Simulation summary

When the zinc-boron pair (Zn_Si–B_Si) in Si (charge 0, spin 1/2, about Cs symmetry, nucleus: Si with 3 Si at 2.32 to 2.36 Å and 1 Zn at 2.42 Å, with the most spin, mean of 2 alike) is calculated with PBEsol on HSE06 geometries (remark: the ground state is unsure; probably depends on the cell's size; the isotropic part lacks core polarization), the isotropic ²⁹Si hyperfine coupling a is -33.3 MHz and the axial ²⁹Si hyperfine coupling b (A∥ = a + 2b) is -13.3 MHz.
When an O vacancy near the interface of amorphous ZrO2 on amorphous Al2O3 (0.1 Å into the amorphous Al2O3 from interface 1, at a site bonded to 1 Al + 2 Zr, Fermi level at the VBM of amorphous ZrO2, against O2 molecules) is calculated with r2SCAN (remark: one site in one model; not checked against measurements), the formation energy (charge -1) is 10.46 eV and the formation energy (charge -2) is 14.71 eV.
We ran transition-state theory on rev-vdW-DF2//r²SCAN+rVV10 on the reaction RuCp2 → C10H9Ru* + H* (by C-H scission; RuCp2 = bis(cyclopentadienyl)ruthenium) at a full inhibitor layer of pyridine (bound by pyridine → pyridine*; 2.5 per nm²), less one molecule per cell, on bare Ru(0001) surface (A = 1.57 nm², P = 10 Pa) (remark: not checked against measurements; assumes that the H is carried off; from a constrained structure, not a true saddle; with estimated vibrations) and found that its log10 of the net rate per site in s⁻¹, ignoring competing reactions (150 °C) is 4.2, its log10 of the net rate per site in s⁻¹, ignoring competing reactions (250 °C) is 4.1 and its log10 of the net rate per site in s⁻¹, ignoring competing reactions (350 °C) is 3.9.
When Cu (Fm3̄m) ([221] tensile deformation with full transverse and shear relaxation) is calculated with RPBE, the true tensile stress (at 1% tensile strain) is 1.40 GPa, the true tensile stress (at 2.5% tensile strain) is 3.22 GPa, the true tensile stress (at 5% tensile strain) is 5.18 GPa, the true tensile stress (at 6.2% tensile strain) is 5.52 GPa, the true tensile stress (at 6.9% tensile strain) is 5.56 GPa and the true tensile stress (at 7.5% tensile strain) is 5.52 GPa.
When a single Rh adatom on Rh(111) with 25% of the surface-layer atoms replaced by Mg is calculated with PBEsol (remark: the same calculation in r2SCAN+rVV10 missed its lab check on metal adatoms; the added element's arrangement is assumed), the adsorption energy from the free atom (negative if bound) is -5.383 eV.
We ran r²SCAN+rVV10//rev-vdW-DF2 on the dissociation step *CH₃NC → *CH₃N + *C on the (321) facet of Mo (remark: not checked against measurements) and found that its reaction energy (each species adsorbed separately) is -0.72 eV.
We ran r²SCAN+rVV10 on an O atom (in CO; bonded to C, and to 2 W of the surface) of the adsorbed product of the step W(CO)6 → W(CO)5* + CO* on pristine W(110) (adsorbed at an areal density of 0.88/nm²) (remark: the product may have lower forms) and found that its bond length O-C is 1.27 Å, its shortest bond length O-W (to the surface) is 2.33 Å, its longest bond length O-W (to the surface) is 2.36 Å and its height above the adsorbate-free surface's top heavy atom is 2.0 Å.
We ran LAK ΔSCF on r²SCAN geometries on an O atom (neighbours Zn at 1.94 Å (which has 4 O), In at 2.10 Å (5 O), In at 2.16 Å (5 O), Zn at 2.21 Å (4 O); 2.56 Å from the defect) at interstitial H (charge -1; as H on metal; nearest metals Zn at 1.6 Å, In at 2.1 Å, Zn at 2.6 Å, Zn at 3.2 Å and Zn at 3.2 Å) in amorphous indium-zinc oxide (1:5 In:Zn) (remark: not checked against measurements; a learned potential made the glass; usually not the lowest form at this charge; without the cell's charged background, about 0.2 eV higher per unit of positive charge) and found that its core-level O 1s binding-energy shift (relative to its element's mean in the defect-free film) is 0.11 eV.
We ran B3LYP-D4/C-PCM on the first transition state in the aqueous cleavage of the Si-N bond of Si(OH)3-NHSiF3 (a cluster model of silicon nitride) by HF (3 further explicit waters, etchant at 1 mol/L, associative path; at this point: Si-F forms and 2 H transfers) and found that its Si-N distance (bond to the leaving group) is 1.762 Å, its magnitude of the imaginary frequency is 158 cm-1, its Si-F distance (forming bond) is 2.145 Å and its angle between the forming bond and the bond to the leaving group is 175 degrees.
When sylvanite (AgAuTe₄) (after r2SCAN structural relaxation, unit cell with b < a < c) is calculated with PBEsol + Boltzmann transport with a constant mean free path (remark: not checked against measurements; without dispersion, so weakly bound layers or chains may lie too far apart; its Fermi surface is small, so slight doping could change this greatly; it has a gap, or nearly one, in some functional, so may be no metal), the transverse orbital magnetoresistance Δρ/ρ (averaged over three axes, with field times mean free path at 100 T nm) is 4.7 %, the transverse orbital magnetoresistance Δρ/ρ (averaged over three axes, with field times mean free path at 1000 T nm) is 230 %, the longitudinal orbital magnetoresistance Δρ/ρ (averaged over three axes, with field times mean free path at 100 T nm) is 1.8 % and the longitudinal orbital magnetoresistance Δρ/ρ (averaged over three axes, with field times mean free path at 1000 T nm) is 25 %.
When Ti adatom on a freestanding 1T-phase SnSe₂ monolayer is calculated with HSE06 (remark: depends on the cell's size; the same atoms are lower as another defect; not checked against measurements), the formation energy when neutral (from hcp Ti) is -0.71 eV.
We ran r2SCAN on an In atom (with a share of the trapped electrons; neighbours O at 2.14, 2.20 and 2.38 Å; nearest metal Zn at 2.75 Å; 3.74 Å from the defect) at an O vacancy holding one H (charge -1; as H on metal; the missing O was bonded to 2 In and 1 Ga; nearest metals Ga at 1.7 Å, In at 1.9 Å, Ga at 3.3 Å, Zn at 3.6 Å and In at 3.7 Å) in amorphous InGaZnO₄ with a low mass density of 4.75 g cm⁻³ (remark: such values missed their lab check, which had only other elements; a learned potential made the glass; it may ionize in a larger cell; metals trap two of the electrons, and in HSE06 such forms are almost never as stable as charge +1) and found that its quadrupole coupling C_Q of ¹¹⁵In is 258 MHz and its field-gradient asymmetry η is 0.66.
We ran PBE0-D3(BJ) on the gas-phase reaction SnBr4 + HF → SnFBr3 + HBr (remark: not checked against measurements; the barrier from the reactants' complex may be much higher) and found that its activation enthalpy at 298 K (one step, from separated reactants) is 70.7 kJ/mol and its activation entropy at 298 K and 1 bar (one step, from separated reactants) is -127 J/(mol K).
We ran r²SCAN+rVV10//rev-vdW-DF2 on the surface reaction N₂_ads → 2 N_ads at the Al/Ni-terminated (110) surface of NiAl (remark: the same calculation in rev-vdW-DF2 missed its lab check) and found that its activation barrier from the adsorbed reactant is 1.97 eV and its energy of the transition state relative to the gas-phase reactant is 1.73 eV.
We ran ωB97M-V/C-PCM//B3LYP-D4 on OH⁻ attack on a Ge(SiH₃)₂F-SiH₃ cluster representing SiGe with Ge–Si bond rupture in aqueous medium (associative attack at 1 molar etchant, with 3 more water molecules included explicitly) (remark: this method missed its lab check; the change with temperature is unreliable; ωB97M-V's barriers for Ge and SiGe are far above those from measured etch rates) and found that its log10 of the Eyring rate per bond in s⁻¹ (80 °C, 1 mol/L of etchant) is -4.8.
When gaseous Rh(C2H4)Cp is calculated with ωB97M-V//ωB97X-D3(BJ), the energy of the triplet relative to the singlet is 27.5 kJ/mol.